Calculated properties

PtGaSi in #129 | r2SCAN | density of states at the Fermi energy including spin-orbit interaction: 0.31 per eV per atom
PtAu2 in #12 | r2SCAN | nearest-neighbour Pt–Pt distance: 2.77 angstrom | nearest-neighbour Au–Au distance: 2.82 angstrom
Tb4Si3S12 in #14 | r2SCAN | energy separation between the two highest valence bands: 0.00 eV
NdMn12 in #119 | r2SCAN | density of states at the Fermi level: 0.43 per eV per atom
Li11GeAs5 in #8 | r2SCAN | principal EFG component V_zz at the Ge site: -7.23 ×10²¹ V/m² | Ge quadrupolar asymmetry parameter η_Q: 0.78 | Ge NQCC (absolute value): 34.2 MHz | highest ν_NQR(Ge): 5.41 MHz
Sc3Pd2 in #123 | r2SCAN | formation energy: -0.71 eV per atom
NbCo4Zn in #216 | r2SCAN | T_CW: 1220 K
CaPt2AlGe in #129 | r2SCAN | ε_1 at 633 nm: -10 | optical dielectric constant (imaginary part, 633 nm): 12
NaIF6 in #148 | r2SCAN shifted to the HSE06 gap + SOC | energy at which direct absorption first reaches 1 per micrometre: 5.04 eV | calculated offset of the absorption onset above the band gap: 0.04 eV | energy at which direct absorption first reaches 10 per micrometre: 5.04 eV | direct optical absorption coefficient α at λ = 589 nm: 0.00 per μm | theoretical maximum power conversion efficiency of a 0.5 μm thick solar cell from direct absorption: 0.0 %
Ag6Si2O7 in #4 | r2SCAN + SOC | hole-band spin splitting: 0.00 meV | conduction band spin-splitting energy: 0.00 meV
Y3MgRh8 in R3m | r2SCAN | mean Bader atomic volume of yttrium: 14.5 Å3 | mean Bader atomic volume of magnesium: 6.3 Å3 | mean Bader atomic volume of rhodium: 19.6 Å3
Bi2CuO4 in I4cm | r2SCAN+U | magnitude of the Cu spin magnetic moment with spin-orbit coupling: 0.63 μ_B
TlMnNpS4 in #11 | r2SCAN | local magnetic moment on Mn: 3.25 μ_B | local magnetic moment on Np: 3.29 μ_B
La6Si2Te3S in #12 | r2SCAN+rVV10 | elastic tensor component C44: 64.2 GPa | elastic tensor component C55: 29.6 GPa | elastic tensor component C66: 24.5 GPa | elastic tensor component C15: 18.2 GPa | elastic tensor component C25: -10.9 GPa | elastic tensor component C35: -9.9 GPa
Na2Am(CO3)(PO4) in #11 | r2SCAN shifted to the HSE06 gap | refractive index extrapolated to infinite wavelength: 1.60 | ε_∞: 2.55 | n(589 nm): 1.62 | long-wavelength Δn: 0.102 | birefringence at a wavelength of 589 nm: 0.110 | Abbe no.: 34
Tl2CeNp2S6 in #12 | r2SCAN+rVV10 | electron effective mass along a: 0.85 m_e | m_e* along b: 1.1 m_e | electron effective mass perpendicular to the ab plane: 31 m_e
SrBiAuTe3 in #11 | r2SCAN+rVV10 | volume per atom: 32.0 Å^3/atom
Rh7Sb in Fm-3m | r2SCAN | nearest-neighbour Rh–Rh distance: 2.73 angstrom | minimum Rh–Sb interatomic distance: 2.73 angstrom
Y6MnSi2S14 in #143 | r2SCAN shifted to the HSE06 gap | n_⊥c (λ = 589 nm): 2.64 | real part of the refractive index for E ∥ c at 589 nm: 2.63
K3SrCe2S6 in #12 | r2SCAN+rVV10 | ħω_p: 0.12 eV | Fermi velocity v_F (rms): 0.11 ×10⁵ m/s | ρλ: 376 ×10⁻¹⁶ Ω m² | min. plasma freq.: 0.01 eV | max. plasma freq.: 0.19 eV | resistivity × MFP along the best axis: 168 ×10⁻¹⁶ Ω m²
Cu2SnTe3 in Imm2 | r2SCAN+rVV10 | Cu-3d N(E_F) per eV per Cu atom: 0.049 | Sn-5s N(E_F) per eV per Sn atom: 0.025 | Sn-5p N(E_F) per eV per Sn atom: 0.014 | Te-5s N(E_F) per eV per Te atom: 0.003 | Te-5p N(E_F) per eV per Te atom: 0.081
Ba2PdSe in Cmcm | r2SCAN+rVV10 | elastic tensor component C44: 17.7 GPa | elastic tensor component C55: 31.8 GPa | elastic tensor component C66: 12.8 GPa
Sr5Bi2Te2S6 in #164 | r2SCAN+rVV10 | formation energy: -1.76 eV per atom
KTl4Np3O12 in I4/mmm | r2SCAN+U | magnetic moment: 0.00 μB/atom
Tb3CuSiS7 in P63 | r2SCAN | K/G: 1.92 | longitudinal wave velocity: 4.86 km s⁻¹ | shear sound velocity: 2.70 km s⁻¹ | mean sound velocity v_m: 3.00 km s⁻¹ | θ_Debye: 329 K | minimal lattice thermal conductivity (k_min): 0.77 W m-1 K-1
FeGaF5 in #12 | r2SCAN+U | volume per atom: 12.5 Å^3/atom
Rh3Bi2S2 in #166 | r2SCAN | ρλ along the worst axis: 25.7 ×10⁻¹⁶ Ω m²
Cs3BaPb2F9 in #164 | r2SCAN | mean atoms-in-molecules (AIM) charge on Cs: 0.92 e | mean atoms-in-molecules (AIM) charge on Ba: 1.69 e | mean atoms-in-molecules (AIM) charge on Pb: 1.57 e | mean atoms-in-molecules (AIM) charge on F: -0.84 e
SrAg3F6 in #65 | r2SCAN | minimum Ag–F interatomic distance: 2.10 angstrom | minimum Sr–F interatomic distance: 2.45 angstrom
Fr2P3 in Fmmm | r2SCAN+rVV10 | calculated VBM–CBM gap: 0.96 eV
LiCeP4O12 in #15 | r2SCAN+U | minimum P–O interatomic distance: 1.49 angstrom | minimum Li–O interatomic distance: 1.94 angstrom | minimum Ce–O interatomic distance: 2.40 angstrom
Ca2AlSi in P21/m | r2SCAN | density of states at the Fermi level: 0.41 per eV per atom